Simulation summary

crystal & symmetry & functional & result \\
\hline
SrPb2P2 & R-3m & r2SCAN + SOC & valence-band spin splitting 0.00 meV; k-linear spin-splitting coefficient of the valence band 0.00 eV Å; spin-orbit-induced spin splitting in the conduction band 0.00 meV; linear spin-splitting coefficient of the conduction band 0.00 eV Å \\
tetragonal barium triselenide (BaSe$_3$) & P$\bar{4}$2$_1$m & r2SCAN + SOC & valence-band spin splitting 0.00 meV; spin-orbit-induced spin splitting in the conduction band 1 meV \\
trigonal CsLiTiCl$_6$ & P312 & r2SCAN + SOC & valence-band spin splitting 3 meV; spin-orbit-induced spin splitting in the conduction band 0.00 meV \\
monoclinic Sc$_2$NiPtSb$_2$ & Pm & r2SCAN + SOC & valence-band spin splitting 0.00 meV; spin-orbit-induced spin splitting in the conduction band 8 meV; linear spin-splitting coefficient of the conduction band 0.14 eV Å \\
CaSb2F8 & C2/m & r2SCAN + SOC & valence-band spin splitting 0.00 meV; k-linear spin-splitting coefficient of the valence band 0.00 eV Å; spin-orbit-induced spin splitting in the conduction band 0.00 meV; linear spin-splitting coefficient of the conduction band 0.00 eV Å \\
Ba3Al10TiO20 & C2/m & r2SCAN + SOC & valence-band spin splitting 0.00 meV; k-linear spin-splitting coefficient of the valence band 0.00 eV Å; spin-orbit-induced spin splitting in the conduction band 0.00 meV; linear spin-splitting coefficient of the conduction band 0.00 eV Å \\
scheelite-type zirconium orthosilicate & - & r2SCAN + SOC & valence-band spin splitting 0.00 meV; k-linear spin-splitting coefficient of the valence band 0.00 eV Å; spin-orbit-induced spin splitting in the conduction band 0.00 meV; linear spin-splitting coefficient of the conduction band 0.00 eV Å \\
monoclinic YCuS$_2$ & P2$_1$/c & r2SCAN + SOC & valence-band spin splitting 0.00 meV; k-linear spin-splitting coefficient of the valence band 0.00 eV Å; spin-orbit-induced spin splitting in the conduction band 0.00 meV; linear spin-splitting coefficient of the conduction band 0.00 eV Å \\
orthorhombic In$_4$S$_3$ & Pnnm & r2SCAN + SOC & valence-band spin splitting 0.00 meV; k-linear spin-splitting coefficient of the valence band 0.00 eV Å; spin-orbit-induced spin splitting in the conduction band 0.00 meV; linear spin-splitting coefficient of the conduction band 0.00 eV Å \\
tetragonal Cs$_3$Sr$_2$F$_7$ & I4/mmm & r2SCAN + SOC & valence-band spin splitting 0.00 meV; k-linear spin-splitting coefficient of the valence band 0.00 eV Å; spin-orbit-induced spin splitting in the conduction band 0.00 meV; linear spin-splitting coefficient of the conduction band 0.00 eV Å \\
Sr2InGaSe5 & Cmc21 & r2SCAN + SOC & valence-band spin splitting 0.00 meV; k-linear spin-splitting coefficient of the valence band 0.17 eV Å; spin-orbit-induced spin splitting in the conduction band 0.00 meV; linear spin-splitting coefficient of the conduction band 0.20 eV Å \\
triclinic TiNbSbO$_6$ & P$\bar{1}$ & r2SCAN + SOC & valence-band spin splitting 0.00 meV; k-linear spin-splitting coefficient of the valence band 0.00 eV Å; spin-orbit-induced spin splitting in the conduction band 0.00 meV; linear spin-splitting coefficient of the conduction band 0.00 eV Å \\
monoclinic CsAc(SO$_4$)$_2$ & P2$_1$/m & r2SCAN + SOC & valence-band spin splitting 0.00 meV; k-linear spin-splitting coefficient of the valence band 0.00 eV Å; spin-orbit-induced spin splitting in the conduction band 0.00 meV; linear spin-splitting coefficient of the conduction band 0.00 eV Å \\
monoclinic Li$_4$Ge$_9$O$_{20}$ & C2 & r2SCAN + SOC & valence-band spin splitting 0.00 meV; spin-orbit-induced spin splitting in the conduction band 0.00 meV \\
ZnInF5·7H2O & P-1 & r2SCAN + SOC & valence-band spin splitting 0.00 meV; k-linear spin-splitting coefficient of the valence band 0.00 eV Å; spin-orbit-induced spin splitting in the conduction band 0.00 meV; linear spin-splitting coefficient of the conduction band 0.00 eV Å \\
dolomite-type CaSn(BO$_3$)$_2$ & - & r2SCAN + SOC & valence-band spin splitting 0.00 meV; k-linear spin-splitting coefficient of the valence band 0.00 eV Å; spin-orbit-induced spin splitting in the conduction band 0.00 meV; linear spin-splitting coefficient of the conduction band 0.00 eV Å \\